First-principles data

* orthorhombic Ca2Zn4AlSn3 (space group C222, no. 21): r2SCAN (remark: doubtful) ΔE_mix vs. I4/mmm CaZn2Al2 and I4/mmm CaZn2Sn2 6.658 meV/atom